Calculated properties

Compound, Symmetry, Theory, Bulk modulus [GPa]
Ag2Ga2STe3, C2, GGA-PBEsol, 52
ordered Ga0.4Al0.6As, C2, PET-OMAD-S (machine-learned potential), 66
ScZrTi2P2, I4mm, HSE, 146
Na2In2SeTe3, C2, PET-OMat-S (machine-learned potential), 21
TiCu3Al4, P4/mmm, GGA-PBEsol, 124
Mn2AlPd9, P-3m1, MACE-MPA-0 (machine-learned potential), 143
BaMg2Zn2, I4/mmm, PET-MAD-S 1.6 (machine-learned potential), 31
TiCrRu2Ir4, P4/mmm, GGA-PBEsol, 330